Calculated properties

Within HSE, neutral antisite Al on the Ni sublattice (Al_Ni) in Ti2PtNiCu2Al2 [P-4m2] (32-atom supercell, referenced to the pure elements) (remark: doubtful: it includes the strain energy of another functional's geometry) is found to have a formation energy of 1.29 eV.

Within r²SCAN+SOC, a neutral native Al interstitial (Al_i) in CaRhAl11 [P-1] (26-atom supercell, referenced to the pure elements) (remark: doubtful: it includes the strain energy of another functional's geometry) is found to have a formation energy of 2.65 eV.

Within PET-MAD-S 1.6 (machine-learned potential), neutral F at an interstitial site (F_i) in TiMo3Te8 [Pmm2] (24-atom supercell, referenced to the pure elements) (remark: doubtful: it includes the strain energy of another functional's geometry) is found to have a formation energy of -1.77 eV.

Within GGA-PBEsol, a neutral Cu-on-Pd antisite (4-fold site) in Pd3CuO6 [Cmmm] (30-atom cell, from the pure elements) is found to have a formation energy of -0.02 eV.

Within r²SCAN, a neutral Y-on-Zr antisite in Y3Zr3TaN8 [R-3m] (30-atom cell, from the pure elements) is found to have a formation energy of 0.42 eV.

A neutral O vacancy (Vac_O) (next to 1 Nb and 1 W) in VNbW2O10 [P4mm] (28-atom supercell, referenced to the pure elements) was studied in r²SCAN+rVV10 (remark: doubtful: it includes the strain energy of another functional's geometry), where its formation energy equals 5.91 eV.

Within PET-OMat-S+D3(BJ) (machine-learned potential), a neutral Hg vacancy (V_Hg) in Hg2Sb2O7 pyrochlore (44-atom supercell, referenced to the pure elements) is found to have a formation energy of 3.46 eV.

A neutral Hg interstitial in BeHgS2 [R3m] (28-atom cell, from the pure elements) was studied in r²SCAN+rVV10, where its formation energy equals 2.67 eV.

A neutral Ti vacancy (V_Ti) (site 1 of 3) in Ti5Mn4Co [P4/mmm] (40-atom supercell, referenced to the pure elements) was studied in GGA-PBEsol, where its formation energy equals 4.35 eV.

A neutral Al vacancy (V_Al) (next to 1 Ga and 3 Te) in Ga3AlTeSe3 [P3m1] (64-atom supercell, referenced to the pure elements) was studied in rVV10, where its formation energy equals 1.88 eV.

Within r²SCAN+SOC, neutral antisite Si on the Ge sublattice (Si_Ge) in Ti3TaGe2Si6 [C222] (24-atom supercell, referenced to the pure elements) (remark: doubtful: it includes the strain energy of another functional's geometry) is found to have a formation energy of -0.29 eV.

Within r²SCAN+D3(BJ)-ATM, a neutral Y vacancy (V_Y) in YAgAl [P31m] (54-atom supercell, referenced to the pure elements) is found to have a formation energy of 3.06 eV.

Within GGA-PBEsol, a neutral Si vacancy (V_Si) (site 1 of 3) in Ca2Ni3ZnSi4 [P-4m2] (30-atom supercell, referenced to the pure elements) is found to have a formation energy of 2.31 eV.

Within GGA-PBEsol, neutral antisite vanadium on the Pt sublattice (site 3 of 4) in VMoPt4Si6 [Pm] (24-atom supercell, referenced to the pure elements) is found to have a formation energy of 2.05 eV.

Within GGA-PBEsol, neutral C at an interstitial site (C_i) in Rh4Zn2SnSi [P4/mmm] (32-atom supercell, referenced to the pure elements) is found to have a formation energy of 2.20 eV.

A neutral Ga vacancy (V_Ga) (site 2 of 3) in In5Ga3Se4S4 [P3m1] (48-atom supercell, referenced to the pure elements) was studied in HSE06+D3(BJ) (remark: doubtful: it includes the strain energy of another functional's geometry), where its formation energy equals 3.61 eV.